Calculations on the Σ5 (310)[001] symmetric tilt grain boundary in bcc W with r2SCAN yield a shortest W-W distance of 2.57 Å.